DFT results

1. HfGeO$_4$ (space group #115): SevenNet-l3i5 (machine-learned potential) lowest Γ-point phonon frequency excluding acoustic modes (imaginary reported as negative) -79.71 cm-1
2. SbGaAs$_2$ (space group #115): PET-MAD-S 1.6 (machine-learned potential) lowest Γ-point phonon frequency excluding acoustic modes (imaginary reported as negative) 47.11 cm-1
3. SnF$_2$ (space group #225): LDA lowest Γ-point phonon frequency excluding acoustic modes (imaginary reported as negative) 38.33 cm-1, mean clamped-ion dielectric constant 3.934, directionally averaged long-wavelength refractive index 1.984, optical birefringence (extraordinary minus ordinary) 0.000
4. antiperovskite Ca$_3$PbO, +2% [110] uniaxial strain, lateral dimensions fixed: PBEsol lowest Γ-point phonon frequency excluding acoustic modes (imaginary reported as negative) 94.81 cm-1
5. delafossite CuInO$_2$ (space group #166), -3% uniaxial deformation along [0001]: PET-OMat-S+D3(BJ) (machine-learned potential) lowest Γ-point phonon frequency excluding acoustic modes (imaginary reported as negative) 130.5 cm-1
6. cubic BaTiO$_3$: PBEsol lowest Γ-point phonon frequency excluding acoustic modes (imaginary reported as negative) -186.4 cm-1, mean clamped-ion dielectric constant 6.727, directionally averaged long-wavelength refractive index 2.594, optical birefringence (extraordinary minus ordinary) 0.000 [measured: refractive index 2.4 (cubic perovskite, single crystal); BaTiO3 (P4mm): electronic permittivity 5.4; BaTiO3 (tetragonal, P4mm): size of the birefringence 0.055 (single crystal, 298 K, negative, n_c - n_a = -0.055)]
7. Zn$_2$C (space group #225): PBEsol lowest Γ-point phonon frequency excluding acoustic modes (imaginary reported as negative) 209.9 cm-1
8. BiBPAs (space group #160): PBEsol lowest Γ-point phonon frequency excluding acoustic modes (imaginary reported as negative) 41.12 cm-1
9. LaYTi$_2$O$_6$ (space group #225): MACE-MPA-0 (machine-learned potential) lowest Γ-point phonon frequency excluding acoustic modes (imaginary reported as negative) -218.4 cm-1
10. anatase TiO$_2$, (001) plane strained biaxially by +1%: Buckingham (force field) lowest Γ-point phonon frequency excluding acoustic modes (imaginary reported as negative) 227.7 cm-1
11. KLiTe (space group #129), (001) plane strained biaxially by -1%: PBE lowest Γ-point phonon frequency excluding acoustic modes (imaginary reported as negative) 67.13 cm-1
12. ZrCl$_4$ (space group #13), -4.5% uniaxial deformation along [010]: PBE+D3(BJ) lowest Γ-point phonon frequency excluding acoustic modes (imaginary reported as negative) 40.54 cm-1, mean clamped-ion dielectric constant 3.461, directionally averaged long-wavelength refractive index 1.860